With r²SCAN+rVV10, we obtain for a (100) slab of SrCl2·2H2O [C2/c] (terminated by H over Cl) a Δz of surface H (positive away from the slab center) of 0.04 angstrom.
With DFT (r2SCAN), we obtain for Au_Si in diamond cubic silicon [Fd-3m] (remark: at or just beyond a band edge in HSE06) a (+2/+1) level relative to the valence band maximum of -0.15 eV and a (-1/-2) level relative to the valence band maximum of 0.94 eV.
With DFT (r2SCAN), we obtain for a (0001) slab of ordered Ta0.5Nb0.5C [R-3m] (terminated by half a layer of Nb over C) an E_surf of 3.5 J/m2.
Calculations on ordered W0.5Mo0.5S2 [Amm2] with r²SCAN+rVV10 with HSE06 band edges (remark: only lower bounds) yield a p-type pinning energy E_pin(p) − E_VBM of -1.72 eV and an n-type doping limit (E_CBM − EF) of -0.92 eV.
With DFT (r2SCAN), we obtain for a dilute W impurity in InMg2Sc3 [P-3m1] (remark: it replaces In; with a chemical potential of -1.24 eV for the replaced atom) a solution energy E_sol (elemental solute reference) of 0.50 eV.
With hybrid DFT (HSE06), we obtain for a (010) slab of Br3RbTi [P-1] (terminated by RbBr over 2 Br, from the bulk band edges) an E_vac − E_CBM of 1.6 eV.
With hybrid DFT (HSE06), we obtain for Al on Zr's site next to C on O's site in monoclinic ZrO2 [P21/c] (remark: the host may rearrange around C_O(+4)) an Eb ((Al_Zr-C_O)^••• formed from Al_Zr′ + C_O^••••, positive = bound) of 3.20 eV.
Calculations on interstitial O next to interstitial O in HfZrO4 [Pc] (an ordered alloy) with DFT (r2SCAN) yield a (+2/0) level relative to the valence band maximum of 0.23 eV.
With r²SCAN+rVV10, we obtain for a random solid solution of Sr2.25Ba0.75GeO [Pnma] a mixing enthalpy of 15.7 meV/atom, an enthalpic interaction parameter of 0.139 eV per shared site, a ρ of 4.83 g/cm3 and a volume expansion relative to Vegard's rule of 0.3 %.
Calculations on Gd6WO12 [R-3] with DFT (r2SCAN) yield a V/N of 14 Å³/atom.
Calculations on a (211) slab of Ga2Ta3 [P4/mbm] (terminated by Ta over Ta and 2 Ga) with DFT (r2SCAN) yield a vacuum work function of 4.3 eV.
Calculations on Ca on La's site in La(CO3)F [P-62m] with r²SCAN with HSE06 band edges (remark: further charges may be stable; The perfect crystal gains by a distortion that a defect or a carrier set off in another calculation, so it is probably unstable at 0 K, and these numbers are for the undistorted form) yield a (0/-1) level relative to the valence band maximum of 1.49 eV and a (0/-1) level's depth below the conduction band minimum of 5.35 eV.